Simulation summary

compound, symmetry, case, theory, remark, result
monoclinic Sc3AsTe2, C2/m, (10-1) surface plane, r²SCAN+rVV10, -, surface energy 0.66 J/m^2
hexagonal KAgTe, P6_3/mmc, -, DFT-HSE06, -, calculated band gap 1.35 eV
Fe5Ir, Cmmm, (010) surface, DFT-r2SCAN, -, surface energy 2.47 J/m^2
rhombohedral Mg4Ni5Sb4, R3m, -, r²SCAN+rVV10, -, formation enthalpy -0.37 eV atom⁻¹
HfNiAs, Pnma, -, DFT-r2SCAN, -, shear modulus μ 74 GPa; elastic modulus (E) 196 GPa
monoclinic Sr3RhZn3, C2/m, -, r²SCAN+rVV10, -, bulk elastic modulus 36 GPa
monoclinic BaMg3Pt2, C2/m, -, DFT-r2SCAN, -, calculated band gap 0.00 eV
rhombohedral AgZnAl2, R-3m, (10-14) surface plane, DFT-r2SCAN, -, electron work function 4.27 eV
CoTaTe2, P21/c, -, r²SCAN+rVV10, -, shear modulus μ 20 GPa; elastic modulus (E) 51 GPa
tetragonal Ca4Bi2O, I4/mmm, N_O, a hydrogen-like model (on r²SCAN+rVV10's band mass), a hydrogen-like estimate, "acceptor ionization energy 0.01 eV; deepest defect energy level (above the VBM or below the CBM, whichever is closer) 0.01 eV"
rhombohedral Sc3SbTe2, R-3m, -, DFT-PBEsol, -, magnetic moment per atom 0.00 μB/atom
rhombohedral Rb2GeTeO6, R3, -, DD-r²SCANH with spin-orbit coupling, -, calculated band gap 6.44 eV
Ag4TeSe5, P-1, -, DFT-r2SCAN, -, atomic volume 23.3 Å^3/atom
cubic Zr3InC, Pm-3m, -, DFT-r2SCAN, -, shear modulus μ 80.3 GPa; elastic modulus (E) 202 GPa
Rh2UO6, P42/mnm, (110) surface, DFT-r2SCAN, -, surface energy 1.34 J/m^2
rhombohedral HgInPSe, R3m, -, r²SCAN+rVV10, -, density ρ 6.54 g/cm3; energy relative to the most stable decomposition products 29 meV/atom; E_coh 2.71 eV atom⁻¹
orthorhombic Tb2PtCu, Pmc2_1, -, DFT-r2SCAN, -, formation enthalpy -0.86 eV atom⁻¹
orthorhombic Sc2HfO5, Cmc2_1, -, DFT-r2SCAN, -, formation enthalpy -3.84 eV atom⁻¹
monoclinic La24MgTi7O48, Cm, -, DFT-HSE06, the magnetic order is undecided, maximum local moment m_max 0.76 Bohr magnetons; saturation magnetic polarisation Js 0.05 T; energy of the lowest non-ferromagnetic order relative to the ferromagnetic state 0.0 meV per magnetic atom
Fe6CoGa, P4/mmm, -, DFT-r2SCAN, -, density ρ 8.10 g/cm3; energy relative to the most stable decomposition products 23 meV/atom; E_coh 4.55 eV atom⁻¹; density of states at the Fermi energy 0.34 per eV per atom
hexagonal YHf2B6, P6/mmm, -, DFT-PBEsol, -, formation enthalpy -0.95 eV atom⁻¹
cubic ScPd, Pm-3m, (211) surface plane, r²SCAN+rVV10, -, electron work function 3.45 eV
cubic CeIrSi, P2_13, (110) surface plane, DFT-r2SCAN, -, electron work function 2.58 eV
monoclinic SnGeTe2, Pm, C_i, a hydrogen-like model (on r²SCAN+rVV10's band mass), a hydrogen-like estimate, "acceptor ionization energy 0.00 eV; deepest defect energy level (above the VBM or below the CBM, whichever is closer) 0.00 eV"
triclinic FeGeSi30, P1, -, DFT-r2SCAN, -, calculated band gap 0.74 eV
monoclinic PdN6O14, P2_1/c, -, DFT-r2SCAN, -, formation enthalpy -0.19 eV atom⁻¹
cubic Pd5Se8, F-43m, -, DFT-r2SCAN, -, shear modulus μ 14 GPa; elastic modulus (E) 38 GPa
Mg3TeO6, R-3, -, G0W0 with the Bethe-Salpeter equation (from r²SCAN), -, lowest direct exciton energy (G0W0+BSE) 5.75 eV; calculated Eb of the optical-gap exciton 0.93 eV
rhombohedral Pt3B2, R-3c, -, DFT-r2SCAN, -, magnetic moment per atom 0.00 μB/atom
TbFe2Al, P-3m1, -, DFT-r2SCAN, -, density ρ 7.33 g/cm3; energy relative to the most stable decomposition products 65 meV/atom; density of states at the Fermi energy 0.60 per eV per atom
monoclinic Ba7Sr8NiO16, C2/m, (111) surface plane, DFT-r2SCAN, -, surface energy 0.44 J/m^2
orthorhombic HfTaB2, Amm2, -, r²SCAN+rVV10, -, magnetic moment per atom 0.00 μB/atom